Within r²SCAN, monoclinic Si8GeCSn6 (Cm, No. 8) is found to have a mean distance from Ge to its 4 nearest neighbours of 2.614 Å and a mean distance from C to its 4 nearest neighbours of 2.298 Å.

Within GGA-PBEsol, monoclinic Li2PbGeS2Se2 (P2, No. 3) is found to have a mean distance from Ge to its 4 nearest neighbours of 2.297 Å.

Within r²SCAN, orthorhombic Si3Ge5 (Amm2, No. 38) is found to have a mean distance from Ge to its 4 nearest neighbours of 2.426 Å.

monoclinic Cd2Ge2PSb3 (C2, No. 5) was studied in r²SCAN, where its mean distance from Ge to its 4 nearest neighbours equals 2.585 Å.

Within GGA-PBEsol, orthorhombic Be2Ag4SiGeTe8 (Amm2, No. 38) is found to have a mean distance from Ge to its 4 nearest neighbours of 2.660 Å.

Lu2Ge2O7 (C2/m) was studied in r²SCAN, where its mean distance from Ge to its 4 nearest neighbours equals 1.751 Å.

monoclinic GeS2 (P21/c, No. 14) was studied in r²SCAN+D3(BJ), where its mean distance from Ge to its 4 nearest neighbours equals 2.226 Å.

monoclinic Ag4SiGeSe2Te4 (Cm, No. 8) was studied in HSE06, where its mean distance from Ge to its 4 nearest neighbours equals 2.520 Å and its mean distance from Si to its 4 nearest neighbours equals 2.426 Å.